Calculated properties

## Cd8Se3Te5 (Pm), -3.6% uniaxial strain along [010], other dimensions held
HSE03 results
calculated smallest direct gap: 0.871 eV

## NaBr (Pm3̄m), in the NaCl lattice
HSE06@PBE results
calculated smallest direct gap: 5.174 eV
observed: unstrained NaBr (rock-salt, Fm-3m): band gap = 7.5 eV (approximate)

## α-Cr
r2SCAN results
bulk modulus: 287 GPa
observed: bulk modulus = 160 GPa (bcc)

## Li₂TaNbO₆ (R3̄), (0001) in-plane biaxial strain of +2.4%
HSE06@PBE results
calculated smallest direct gap: 4.782 eV